gaseous Te(SiH3)2, name: bis(silyl)tellurium
functional: CCSD(T)//ωB97X-D3(BJ)
remark: not checked against measurements
first vertical ionization energy: 8.55 eV
adiabatic ionization energy: 8.24 eV
adiabatic electron affinity (AEA): 0.26 eV
anion vertical detachment energy: 1.66 eV

2H-tungsten disulfide (#194), Sn_S
functional: HSE06
charge-state transition level (0/-) referenced to the VBM: 0.63 eV
charge-state transition level (0/-) under the CBM: 0.96 eV
charge-state transition level (-/2-) referenced to the VBM: 1.12 eV
charge-state transition level (-/2-) under the CBM: 0.47 eV

α-cristobalite SiO2(101) with 4.9 single silanols per nm², C atom (in a molecule with no bond to the surface; bonded to 3 H and C; one of 4 alike) of intact adsorbed SiH3(NiPr2), coverage 0.61 per nm²
functional: PBEsol ΔSCF on r2SCAN+rVV10 geometries
remark: not checked against measurements
BE(C 1s) − BE(C 1s, C bonded to 3 H and C in SiH3(NiPr2) gas): 0.02 eV

hydroxylated monoclinic HfO2(-111) with 2.3 terminal and 2.3 bridging OH/nm², reaction O-H* + SiMe3(OMe) → O-SiMe3* + MeOH (first ligand exchange), slab model with a 1.31 nm² lateral cell
functional: r2SCAN+rVV10
remark: not checked against measurements
adsorption energy of the reactant before it reacts (negative values mean binding): -1.37 eV
reaction energy ΔE, separated reactants → separated products: -0.01 eV
best-site reaction energy including product desorption, from separated reactants to separated products (best of the sites found): -0.54 eV
ΔE_rxn from the separated reactants to the adsorbed products, prior to desorption: -1.16 eV
energy of desorption of the gaseous product: 1.15 eV